[Zn(H2O)6]²⁺ + I⁻ = [ZnI(H2O)5]⁺ + H2O in aqueous solution by ωB97M-V/SMD//B3LYP-D4 with 12 explicit outer waters plus a DLPNO-CCSD(T) correction found without them (remark: the same calculation in ωB97M-V/SMD missed its lab check; the method's mean absolute error on like measurements is 2.3 log units) -> log10 K_assoc at T = 25 °C 0.0
the aqueous equilibrium [Ru(C3H4N2)(H2O)5]³⁺ + C3H4N2 ⇌ [Ru(C3H4N2)2(H2O)4]³⁺ + H2O, ligand, in any protonation state: imidazole by r²SCAN-D4/SMD//B3LYP-D4 with no outer waters (remark: the same calculation in ωB97M-V/SMD missed its lab check; the method's mean absolute error on like measurements is 8.8 log units) -> log10 K_assoc at T = 25 °C 11.9
formation of [Mg(NH3)(H2O)5]²⁺ from [Mg(H2O)6]²⁺ and NH3 in aqueous solution with release of H2O by ωB97M-V/C-PCM//B3LYP-D4 with no outer waters (remark: the same calculation in ωB97M-V/SMD missed its lab check) -> log10 K_assoc at T = 25 °C 2.2
[Zn(H2O)6]²⁺ + C4H4O5²⁻ = [Zn(C4H4O5)(H2O)5] + H2O (aqueous), ligand, in any protonation state: L-malate by PBE0-D3(BJ)/SMD//B3LYP-D4 with 12 explicit outer waters (remark: the same calculation in ωB97M-V/SMD missed its lab check; the method's mean absolute error on like measurements is 2.2 log units) -> log10 K_assoc at T = 25 °C 7.2